Crystal	Space group	Theory	Result
W2Mo6Cr	P-3m1, no. 164	r²SCAN	average QTAIM charge of W -0.16 e; average QTAIM charge of Mo 0.00 e; average QTAIM charge of Cr 0.30 e
Nb2WSe2S4	Cm	r2SCAN+rVV10	average QTAIM charge of Nb 1.65 e; average QTAIM charge of W 1.37 e; average QTAIM charge of Se -0.64 e; average QTAIM charge of S -0.85 e
BiZrNbO6	P-31c, no. 163	r²SCAN	average QTAIM charge of Bi 2.10 e; average QTAIM charge of Zr 2.65 e; average QTAIM charge of Nb 2.85 e; average QTAIM charge of O -1.27 e
La2RuAl	P6_3cm, no. 185	r²SCAN	average QTAIM charge of La 0.98 e; average QTAIM charge of Ru -2.03 e; average QTAIM charge of Al 0.06 e
Cs3K2TcO6	C2/m, no. 12	r²SCAN	average QTAIM charge of Cs 0.83 e; average QTAIM charge of K 0.84 e; average QTAIM charge of Tc 2.70 e; average QTAIM charge of O -1.14 e
cuprous aluminum chloride (CuAlCl4)	P-42c, no. 112	r²SCAN	average QTAIM charge of Cu 0.66 e; average QTAIM charge of Al 2.45 e; average QTAIM charge of Cl -0.78 e
Ba2Mg7H18	P-1, no. 2	r²SCAN	average QTAIM charge of Ba 1.49 e; average QTAIM charge of Mg 1.67 e; average QTAIM charge of H -0.81 e
RhP2	Pnnm	r²SCAN	average QTAIM charge of Rh 0.00 e; average QTAIM charge of P 0.00 e
cobalt nickel pyrophosphate (NiCoP2O7)	C2, no. 5	r2SCAN+U	average QTAIM charge of Ni 1.45 e; average QTAIM charge of Co 1.50 e; average QTAIM charge of P 3.91 e; average QTAIM charge of O -1.54 e
BaGaSn	P3m1	r²SCAN	average QTAIM charge of Ba 1.23 e; average QTAIM charge of Ga -0.50 e; average QTAIM charge of Sn -0.73 e
FeSn3	I4_1/acd, no. 142	r²SCAN	average QTAIM charge of Fe -0.04 e; average QTAIM charge of Sn 0.01 e
γ-YDS	-	r²SCAN	average QTAIM charge of Y 2.31 e; average QTAIM charge of Si 3.33 e; average QTAIM charge of O -1.61 e
Ba3Te2	R-3m, no. 166	r2SCAN+rVV10	average QTAIM charge of Ba 1.05 e; average QTAIM charge of Te -1.46 e
La4GeTe2Se	P2/m	r2SCAN+rVV10	average QTAIM charge of La 1.54 e; average QTAIM charge of Ge -1.95 e; average QTAIM charge of Te -1.37 e; average QTAIM charge of Se -1.49 e
CuSbTeO6	P-31c	r2SCAN+U	average QTAIM charge of Cu 0.86 e; average QTAIM charge of Sb 3.01 e; average QTAIM charge of Te 3.34 e; average QTAIM charge of O -1.20 e
Na2TiOS2	P21/c	r²SCAN	average QTAIM charge of Na 0.87 e; average QTAIM charge of Ti 2.00 e; average QTAIM charge of O -1.25 e; average QTAIM charge of S -1.25 e
Bi2HgPdO6	R3, no. 146	r²SCAN	average QTAIM charge of Bi 1.94 e; average QTAIM charge of Hg 1.04 e; average QTAIM charge of Pd 1.45 e; average QTAIM charge of O -1.06 e
MgV4O8	Pm	r2SCAN+U	average QTAIM charge of Mg 1.75 e; average QTAIM charge of V 2.07 e; average QTAIM charge of O -1.26 e
BaIn2Ga2	I4/mmm	r²SCAN	average QTAIM charge of Ba 1.23 e; average QTAIM charge of In -0.15 e; average QTAIM charge of Ga -0.47 e
C13H13ClN2O	P-1, no. 2	r2SCAN+rVV10	average QTAIM charge of C 0.11 e; average QTAIM charge of H 0.25 e; average QTAIM charge of O -1.25 e; average QTAIM charge of N -1.35 e; average QTAIM charge of Cl -0.77 e
CaRuF5	P2_1/c, no. 14	r²SCAN	average QTAIM charge of Ca 1.71 e; average QTAIM charge of Ru 1.83 e; average QTAIM charge of F -0.71 e
SrWON2	Pmc2_1, no. 26	r²SCAN	average QTAIM charge of Sr 1.59 e; average QTAIM charge of W 2.69 e; average QTAIM charge of O -1.30 e; average QTAIM charge of N -1.49 e
NdMgSn	I4/mmm, no. 139	r²SCAN	average QTAIM charge of Nd 1.31 e; average QTAIM charge of Mg 1.06 e; average QTAIM charge of Sn -2.37 e
Ca4Pt3Ag	R-3m, no. 166	r²SCAN	average QTAIM charge of Ca 1.36 e; average QTAIM charge of Pt -1.57 e; average QTAIM charge of Ag -0.75 e